r2SCAN+U run on Sr4CrMoO8 in C2/m finished: highest phonon frequency ω_max = 839 cm⁻¹, centroid of the phonon DOS = 306 cm⁻¹, Debye temp. (from avg. phonon frequency) = 587 K, largest frequency gap in the phonon band structure = 12 cm⁻¹, vibrational energy at 0 K = 56.9 meV per atom, specific isochoric heat capacity c_v at T = 298 K = 0.454 J/g·K
r²SCAN run on orthorhombic Li5NBr2 in #71 finished: square root of the per-axis mean-square displacement (MSD) of Li at 0 K = 0.097 Å, square root of the per-axis mean-square displacement (MSD) of N at 0 K = 0.063 Å, square root of the per-axis mean-square displacement (MSD) of Br at 0 K = 0.052 Å
r2SCAN+U run on orthorhombic MgFeGaO4 in #74 finished: E_form = -2.26 eV atom⁻¹
r2SCAN with spin–orbit coupling run on orthorhombic K3LiP2O7 in #20, mobile holes (h⁺) (remark: The holes are so heavy that they may hop rather than move in bands, which the calculation assumes) finished: thermoelectric power at 600 K and a carrier density of 1e+18 cm⁻³ = 821 μV K⁻¹, thermoelectric power at 600 K and a carrier density of 1e+19 cm⁻³ = 623 μV K⁻¹, thermoelectric power at 600 K and a carrier density of 1e+20 cm⁻³ = 424 μV K⁻¹, thermoelectric power at 600 K and a carrier density of 1e+21 cm⁻³ = 225 μV K⁻¹